N_O in amorphous In-Ga-Zn-O (In:Ga:Zn = 1:1:2), nearest neighbors of the original O atom: Zn (1.98 Å), In (2.11 Å), Zn (2.13 Å), In (2.21 Å); HSE06 (relaxed in HSE06) (remark: a learned potential made the glass; not checked against measurements, and a related check on crystals missed; one site in one model); reaction energy for filling the oxygen vacancy with ½N$_2$ (charge state +2 → -1, Fermi level at the CBM, negative if favorable): -0.34 eV